compound	symmetry	system	theory	γ_surf [J m-2]
CuSbSe	Pmn2₁, orthorhombic	(100) face	r2SCAN+rVV10	0.56